{"formula": "rhombohedral Al3As5B2", "sg": "R3m, #160", "case": "(10-10) in-plane biaxial strain of +1.2%", "xc": "DFT-PBEsol", "remark": "without LO-TO splitting", "highest phonon wavenumber at q = 0 (without LO–TO splitting) [cm-1]": 640}